Computed values

gas-phase reaction [ZnMeCl]2 → 2 ZnMeCl / a collision-limit estimate on ωB97M(2)//PBE0-D3(BJ) (remark: not checked against measurements) / log10(k∞,max/s⁻¹) at 200 °C: 9.5 / log10(k∞,max/s⁻¹) at 300 °C: 10.8 / log10(k∞,max/s⁻¹) at 400 °C: 11.6
Ru(0001) fully covered with fcc-site H, C atom (in a molecule with no bond to the surface; bonded to 3 H and N; one of 4 alike) of intact adsorbed SiMe2(NMe2)2, adsorbed at an areal density of 0.99/nm² / RPBE ΔSCF on r2SCAN+rVV10 geometries (remark: not checked against measurements; at best metastable, as a reacted form is lower) / EB(C 1s) + Φ(adsorbate-free surface) − EB(C 1s, C bonded to 3 H and N in SiMe2(NMe2)2 gas): -0.84 eV
the reactant complex of the gas-phase silylation InCl3 + Si2Cl6 → In(SiCl3)Cl2 + SiCl4, singlet / ωB97X-D3(BJ) / S − ΣS(free reactants) at 298 K, 1 bar: -156.5 J/(mol K) / In–Cl distance for the extra bond between the two reactants: 2.71 Å / bond order (Mayer) of the additional In···Cl bonding interaction between the reactants: 0.28 / Hirshfeld charge of the first reactant fragment: -0.20 e
ReF6 + AlI3 → ReF5I + AlFI2 (gas-phase ligand exchange) / PBE0-D3(BJ)//ωB97X-D3(BJ) (remark: not checked against measurements; strong spin-orbit coupling is left out) / transition-state enthalpy at 298 K relative to the separated reactants, doublet path, step 1 of 2: 7.0 kJ mol⁻¹
GeO2 (amorphous), one H2O molecule, at one cell's bottleneck, in a ring of 11 Ge and 11 O atoms, centred 2.18 Å from the nearest atom of the undisturbed glass, closest contact H to O 1.89 Å / r2SCAN+rVV10 (remark: not checked against measurements; a learned potential made the glass) / permeation activation energy EP (maximum along the most favorable pathway through the glass, measured from the free gas): -0.24 eV / bottleneck energy of the easiest diffusion path through the glass, relative to the most stable site: 0.69 eV / zero-point energy correction to the permeation barrier: 0.11 eV
amorphous indium gallium zinc oxide with an atomic ratio of In:Ga:Zn = 3:1:2, O atom (bonded to 2 In, 1 Ga and 1 Zn; to 1 In, 1 Ga and 1 Zn without the defect; 2.54 Å from the defect) at an O vacancy holding two H (charge 0; as two H on metals; the missing O was bonded to 1 In and 2 Zn; nearest metals Zn at 2.0 Å, In at 2.0 Å, Zn at 2.3 Å, In at 3.2 Å and Ga at 3.5 Å) / HSE06 on r2SCAN geometries (remark: such values missed their lab check; a learned potential made the glass) / ¹⁷O quadrupolar coupling constant C_Q: 3.97 MHz
a-In2O3, In atom (bonded to 6 O at 2.12 to 2.28 Å), melt-quench model no. 7, without defects / HSE06 on r2SCAN geometries (remark: such values missed their lab check, which had only other elements; a learned potential made the glass) / ¹¹⁵In quadrupolar coupling constant C_Q: 209 MHz
GeO2-covered Ge(001), Ge atom (bonded to 1 O at 1.78 Å and 3 Ge at 2.47 to 2.54 Å; 1.5 Å from the defect's centre; 1.2 Å into the Ge from the interface) at an O vacancy (charge 0; 0.1 Å into the amorphous GeO2 from the interface) in a stack / r2SCAN ΔSCF on HSE06 geometries (remark: atoms' shifts narrowly missed their lab check; one small model of the interface) / Ge 2p core-level shift relative to the same atom in the defect-free structure: -0.21 eV
gas-phase dissociative electron attachment e⁻ + SnH3(OSiMe3) → SnH2(OSiMe3) + H⁻ / CCSD(T)//ωB97X-D3(BJ) (remark: not checked against measurements) / thermochemical reaction threshold ΔE(0 K): 2.46 eV
second transition state in the aqueous cleavage of the Si-C bond of Si(OH)F2-CH3 (a cluster model of a low-k organosilicate) by F⁻ with NH4⁺, 3 further explicit waters, etchant at 1 mol/L, its parts already together, associative path; at this point: Si-O forms and 2 H transfers / ωB97M-V/SMD//B3LYP-D4 / WBI(Si–C_leaving): 0.70 / IAO partial charge of the central Si: 1.82 e / net atomic charge of the leaving C from IAO population analysis: -0.92 e / forming-bond Si–O Wiberg index: 0.49
a-InGaZnO4 (cooling rate 3 K/ps), O atom (of a hydroxyl; neighbours Ga at 2.03 Å (which has 5 O), In at 2.26 Å (6 O), Zn at 2.38 Å (5 O); H at 0.968 Å; 0.97 Å from the defect) at interstitial H (charge +1; as a hydroxyl; nearest metals Ga at 2.5 Å, Zn at 2.7 Å, Zn at 2.7 Å, In at 2.8 Å and Zn at 2.8 Å), 1 eV smearing, energy calibration from the experimental ZnO peak position / r2SCAN with a full core hole (remark: not checked against measurements; a learned potential made the glass) / O K-edge absorption intensity at the top of peak 1 of 3 (as a cross section): 1.22 Mb / σ_peak (O K-edge, 2nd of 3 peaks): 1.05 Mb / O K-edge XAS peak height (absolute cross section, 3rd of 3 peaks): 0.54 Mb
monoclinic ZrO2 (P21/c), Cl on O's site next to Mg on Zr's site, charge 0, spin 1/2, on the O site with 3 Zr at a mean 2.09 Å, about C1 symmetry, nucleus: O with 3 Zr at 2.06 to 2.17 Å, 2.56 Å from the atom with the most spin / r2SCAN on HSE06 geometries (remark: this charge is never the stable one; in a test radical the isotropic part was over 25% off the all-electron value) / Fermi contact hyperfine coupling a_iso of ¹⁷O: -19.5 MHz / electron–nuclear dipolar coupling constant T for ¹⁷O (A∥ = A_iso + 2T): -17.0 MHz
amorphous indium gallium zinc oxide with an atomic ratio of In:Ga:Zn = 2:1:3, O atom (bonded to 2 In and 1 Ga; 3.26 Å from the defect) at an O vacancy (charge 0; the missing O was bonded to 2 In, 1 Ga and 1 Zn; nearest metals In at 1.7 Å, Zn at 1.9 Å, Ga at 2.1 Å, In at 2.7 Å and Zn at 3.7 Å) / DFT (r2SCAN) (remark: such values missed their lab check; a learned potential made the glass) / ¹⁷O quadrupolar coupling constant C_Q: 5.50 MHz / quadrupolar asymmetry parameter ηQ: 0.39
amorphous indium gallium zinc oxide with an atomic ratio of In:Ga:Zn = 1:4:1, In atom (with a share of the trapped electrons; neighbours O at 2.19, 2.22, 2.23, 2.37 and 2.49 Å; nearest metal Zn at 2.61 Å; 3.01 Å from the defect) at interstitial H (charge -1; as a hydroxyl; nearest metals Ga at 2.2 Å, Ga at 2.7 Å, Ga at 2.7 Å, Ga at 2.8 Å and In at 3.0 Å) / LAK ΔSCF on r2SCAN geometries (remark: not checked against measurements; a learned potential made the glass; metals trap two of the electrons, and in HSE06 such forms are almost never as stable as charge +1; includes a lasting rearrangement of the glass; without the cell's charged background, about 0.2 eV higher per unit of positive charge) / XPS chemical shift ΔEb of the In 3d level relative to its mean in the defect-free film: -0.85 eV
bare Ni(111), ordered monolayer of the carboxylic acid C12H25NO2 (R-COOH → RCOO* + ½ H2, R = 11-aminoundecyl), 4.81 molecules per nm², 1 per cell / BEEF-vdW on rev-vdW-DF2 geometries (remark: not checked against measurements) / grafting energy per molecule from the vapour onto the ungrafted surface (favourable when negative): -1.40 eV / Φ_bare: 5.28 eV
first transition state in the aqueous cleavage of the Si-Cl bond of Si(SiH3)3-Cl (a cluster model of silicon after a halogen's etch) by HF2⁻, 1 further explicit water, etchant at 1 mol/L, associative path; at this point: Si-F forms / B3LYP-D4/C-PCM / d(Si–Cl) for the bond to the leaving group: 2.234 Å / magnitude of the imaginary wavenumber: 38 cm⁻¹ / length of the forming Si–F bond: 2.275 Å / bond angle between the attacking and departing groups: 178 deg
pristine bixbyite Y2O3(111), etch step PF3(g) → F (on 3 Y) + PF2 (on 1 O and 1 Y) (PF3 breaking its P-F bond), cell area 1.94 nm² / r2SCAN+rVV10 / highest occupied level of the slab relative to the vacuum level before reaction: -5.72 eV / lowest unoccupied orbital energy of the initial slab on the absolute vacuum scale: -2.22 eV / shift in the cell's outward dipole moment in the adsorbed-product state, referenced to the surface before the step: -0.21 e Å
an extra Ag atom in amorphous SiO2 with one OH group to six Si, charge +1, mean over cells' lowest sites / DFT (r2SCAN) (remark: this method missed its lab check; the glass is a bond-switching model) / first-neighbour distance of the Ag atom: 2.35 Å
H-covered GaP(001)-2×2, neutral Se atom on P's site, one H on each dimer, 1.18 nm² cell / r2SCAN+rVV10 (remark: this method missed its lab check) / segregation energy E(atomic layer 3) − E(atomic layer 9): -0.21 eV / segregation energy from the ninth to the fifth atomic layer (negative if favourable): -0.05 eV / E_seg from atomic layer 9 to atomic layer 7 (negative if favourable): -0.06 eV
wurtzite GaN (P63mc), P on N's site next to interstitial F, charge -1, Cs symmetry / DFT (r2SCAN) (remark: the structure may be metastable in r2SCAN) / ⟨d(F–Ga)⟩ over 2 Ga neighbors of the defect F: 1.948 Å / net spin magnetic moment: 0 μB
cubic ordered In0.25Al0.75As (P-43m, cubic), lithium incorporated on the indium sublattice (Li_In), ordered alloy / DFT (r2SCAN) / nearest-neighbor Li-As distance (charge state -1): 2.46 Å / magnitude of the Li displacement from its lattice site for defect charge -1: 0.03 Å / nearest-neighbor Li-As distance (charge state -2): 2.46 Å / magnitude of the Li displacement from its lattice site for defect charge -2: 0.01 Å
amorphous indium gallium zinc oxide with an atomic ratio of In:Ga:Zn = 1:1:2, O atom (bonded to 1 In and 3 Zn; to 1 In and 2 Zn without the defect; 3.90 Å from the defect) at interstitial H (charge +1; as a hydroxyl; nearest metals Zn at 2.3 Å, Zn at 2.4 Å, Ga at 2.8 Å, Zn at 3.1 Å and Ga at 3.2 Å) / DFT (r2SCAN) (remark: such values missed their lab check; a learned potential made the glass) / ¹⁷O quadrupolar coupling constant C_Q: 3.21 MHz / quadrupolar asymmetry parameter ηQ: 0.50
short-circuited Mo(111)/Hf0.5Zr0.5O2(001)/Mo(111) capacitor with a polar Pca2_1 film, tFE = 8 cation layers, cation-ordered, Mo (bcc) strained to the FE, abrupt interfaces, single domain, P referenced to Fm-3m fluorite / PBEsol with a finer k-mesh on r2SCAN+rVV10 geometries (remark: the same calculation in r2SCAN+rVV10 missed its lab check; the electrode is strained by up to 6.3%; an electrode reconstructed; includes any change in the interface's bonding) / electron barrier change ΔΦn upon polarization switching (away from the electrode minus toward it): -1.02 eV
amorphous In-Zn oxide (In:Zn = 1:2), In atom (bonded to 5 O; 3.60 Å from the defect) at interstitial H (charge -1; as H on metal; nearest metals Zn at 1.6 Å, In at 1.8 Å, Zn at 2.3 Å, Zn at 3.3 Å and In at 3.4 Å) / HSE06 on r2SCAN geometries (remark: such values missed their lab check, which had only other elements; a learned potential made the glass; usually not the lowest form at this charge; the sign means little, as η is near 1) / ¹¹⁵In quadrupolar coupling constant C_Q: -148 MHz